α-quartz O2Si, carbon-carbon pair (C(O)–C(O)), charge +1, spin 1/2, about C1 symmetry, nucleus: O with 2 Si at 1.57 to 1.64 Å, 2.87 Å from the atom with the most spin | HSE06 hybrid DFT (remark: this charge is never the stable one) | ¹⁷O isotropic hyperfine coupling constant: -2.97 MHz | anisotropic ¹⁷O hyperfine coupling constant b (A∥ = a + 2b): -6.82 MHz | ¹⁷O C_Q: -4.88 MHz | η_Q: 0.45 | integrated spin magnetization in the atom's Voronoi volume: 0.037 electrons | s-orbital spin population in the atom's PAW sphere: 0.001 electrons
monoclinic HfO2 (P21/c), C on O's site next to Si on Hf's site, charge +1, spin 1/2, on the O site with 4 Hf at a mean 2.20 Å, about C1 symmetry, nucleus: O with 3 Hf at 2.06 to 2.14 Å, 2.7 Å from the atom with the most spin | DD-PBE0 on HSE06 geometries (remark: this charge is never the stable one) | ¹⁷O isotropic hyperfine coupling constant: -16.4 MHz | anisotropic ¹⁷O hyperfine coupling constant b (A∥ = a + 2b): -3.91 MHz | ¹⁷O C_Q: -1.05 MHz | integrated spin magnetization in the atom's Voronoi volume: 0.026 electrons